Calculated properties

With HSE, we obtain for a pair made of the oxygen vacancy and lanthanum substituting for aluminum in corundum (Al₂O₃) (in its lowest form at each charge) (remark: not checked against measurements) a transition level above valence band (+2/+1) of 4.23 eV, a pressure coefficient of the transition level's height above the valence band (+2/+1) of -11 meV/GPa and a pressure coefficient of the transition level's depth below the conduction band (+2/+1) of 62 meV/GPa.
With DD-RSH-CAM, we obtain for iron at an interstitial site in o-HfO₂ (No. 29) (remark: a lower state may be missing; less sure for a partly filled d or f shell; this method missed its lab check) a transition level above valence band (+3/+2) of 3.12 eV, a transition level below conduction band (+3/+2) of 4.00 eV, a transition level above valence band (+2/+1) of 4.69 eV, a transition level below conduction band (+2/+1) of 2.43 eV, a transition level above valence band (+1/0) of 5.62 eV and a transition level below conduction band (+1/0) of 1.50 eV.
Calculations on a pair made of a substitutional germanium atom and a substitutional gold atom in Si (net spin 3 μB at charge 0 and 2 μB at charge -1, in a metastable form at charge -1) with HISS (remark: the spin is unsure; the pair isn't bound at some charges; this method missed its lab check) yield a transition level above valence band (0/-1) of 0.95 eV and a transition level below conduction band (0/-1) of 0.47 eV.
Calculations on a pair made of tantalum substituting for hafnium and silicon substituting for hafnium in HfZrO₄ (No. 7) (an ordered alloy, in its lowest form at each charge) with DD-r2SCAN (remark: its two charges lie on unlike sites or axes; not checked against measurements) yield a transition level above valence band (+1/-1) of 5.30 eV, a pressure coefficient of the transition level's height above the valence band (+1/-1) of 15 meV/GPa and a pressure coefficient of the transition level's depth below the conduction band (+1/-1) of -1 meV/GPa.
With HISS, we obtain for copper substituting for aluminum in rhombohedral LaAlO₃ (net spin 2 μB at charge 0 and 1 μB at charge -1) (remark: this method missed its lab check) a transition level above valence band (0/-1) of 2.17 eV and a transition level below conduction band (0/-1) of 3.99 eV.